Simulation summary

| Crystal | Space group | Case | Functional | Ionization potential (IP) [eV] |
|---|---|---|---|---|
| gasparite-(La) (LaAsO4) | - | (011)-oriented surface | r2SCAN | 7.40 |
| CuMoO4-III(001) slab | - | - | r²SCAN+U | 8.67 |
| sodium copper gallium oxide (NaCu7Ga8O16) | C2/m | (120)-oriented surface | r2SCAN | 4.70 |
| sodium bismuth oxide (NaBiO2) | C2/c | (010)-oriented surface | r2SCAN | 4.42 |
| Ba2BiIrO6 | R-3 | (10-11) surface | r2SCAN | 2.97 |
| Ba2HfS4 | I4/mmm | (001) surface | r²SCAN+rVV10 | 4.71 |
| magnesium vanadium nitride (Mg2VN3) | Cmc2_1 | (100)-oriented surface | r2SCAN | 4.37 |
| Bi2OS2(001) slab | P4/nmm | - | r²SCAN+rVV10 | 5.13 |
| ordered Ba0.5Ca0.5TiO3(010) slab | Amm2 | - | r²SCAN+rVV10 | 6.27 |
| cadmium arsenide (CdAs2) | Pna2_1 | (100)-oriented surface | r²SCAN+rVV10 | 4.79 |
| magnesium gallium sulfide (MgGa2S4) | Imma | (001)-oriented surface | r2SCAN | 6.93 |
| Ba7B4S13(010) slab | C2/c | - | r²SCAN+rVV10 | 4.64 |